Calculated properties

Crystal, System, Theory, Remark, Average length of the bonds undergoing the stretching vibration [Å]
"Si(100)-(2×1), with one H on each dimer atom", "band of the Si-H stretch of SiH bonded to three Si (one mode per cell) at the reacting site before the step Si-H* + HfCl4 → Si-HfCl3* + HCl, 1.2 nm² cell", DFT (PBEsol), -, 1.506
amorphous SiO2 with 4.1 OH per nm², "band of the O-H stretch of hydrogen-bonded OH bonded to Si (the higher in wavenumber of 2 such; one mode per cell) at the reacting site after the step O-H* + SiH3(NiPr2) → O-SiH3* + HNiPr2, 1.5 nm² cell", rev-vdW-DF2, "one small patch, and a learned potential made the glass; the product may have lower forms", 0.986
β-Si3N4(0001) with 6.0 NH2 and 6.0 NH per nm², "band of the antisymmetric N-H stretch of weakly hydrogen-bonded NH2 bonded to Si (4 modes per cell) at the reacting site before the step N-H* + Hf(MeCp)2Me(OMe) → N-Hf(MeCp)2(OMe)* + CH4, 1.5 nm² cell", rev-vdW-DF2, -, 1.021